Computed values

compound  symmetry  case  theory  result
orthorhombic Al₅Ru₃Ti  Imm2, no. 44  -  SevenNet-l3i5 (machine-learned potential)  shear modulus (VRH average) 30.57 GPa; Hill-averaged Young's modulus 85.27 GPa; Poisson's ratio (Hill) 0.395; isotropic aggregate VP 5.790 km s⁻¹; vt (polycrystal) 2.415 km s⁻¹; elastic Debye temperature θD 315.6 K
hexagonal Ni₆VGe₆  P6/mmm, no. 191  -  MACE-MPA-0 (machine-learned potential)  shear modulus (VRH average) 60.37 GPa; Hill-averaged Young's modulus 159.6 GPa; elastic stiffness coefficient c11 212.7 GPa; elastic stiffness coefficient c12 96.82 GPa; elastic stiffness coefficient c13 104.6 GPa; elastic stiffness coefficient c33 334.7 GPa
trigonal V₂ZrSiC₄  P3m1, no. 156  -  MACE-MPA-0 (machine-learned potential)  shear modulus (VRH average) 59.11 GPa; Hill-averaged Young's modulus 156.1 GPa; elastic stiffness coefficient c11 232.6 GPa; elastic stiffness coefficient c12 121.6 GPa; elastic stiffness coefficient c13 81.88 GPa; elastic stiffness coefficient c33 265.9 GPa
CdB2C8N8  P-3m1  -  rev-vdW-DF2  shear modulus (VRH average) 6.41 GPa; Hill-averaged Young's modulus 17.09 GPa; elastic stiffness coefficient c11 30.84 GPa; elastic stiffness coefficient c12 16.26 GPa; elastic stiffness coefficient c13 8.34 GPa
orthorhombic Zn₃HgSeTe₃  Amm2, no. 38  -  Stillinger-Weber (force field)  shear modulus (VRH average) 23.75 GPa; Hill-averaged Young's modulus 63.34 GPa; Poisson's ratio (Hill) 0.334; isotropic aggregate VP 3.869 km s⁻¹; vt (polycrystal) 1.934 km s⁻¹; elastic Debye temperature θD 212.6 K
tetragonal AuPdV₂  P4/mmm, no. 123  fixed V₂PdCu cell  PET-OMat-S (machine-learned potential)  shear modulus (VRH average) 124.6 GPa; Hill-averaged Young's modulus 329.3 GPa; elastic stiffness coefficient c11 414.7 GPa; elastic stiffness coefficient c12 336.7 GPa; elastic stiffness coefficient c13 208.4 GPa; elastic stiffness coefficient c33 446.6 GPa
tetragonal ordered ZnS₀.₅Te₀.₅  I4̄2d, no. 122  -  Stillinger-Weber (force field)  shear modulus (VRH average) 34.50 GPa; Hill-averaged Young's modulus 91.88 GPa; elastic stiffness coefficient c11 121.1 GPa; elastic stiffness coefficient c12 68.10 GPa; elastic stiffness coefficient c13 77.35 GPa; elastic stiffness coefficient c33 134.7 GPa
tetragonal CoFe₅Mn₂  P4mm, no. 99  -  MEAM (force field)  shear modulus (VRH average) 72.17 GPa; Hill-averaged Young's modulus 189.5 GPa; elastic stiffness coefficient c11 214.2 GPa; elastic stiffness coefficient c12 148.3 GPa; elastic stiffness coefficient c13 139.1 GPa; elastic stiffness coefficient c33 236.6 GPa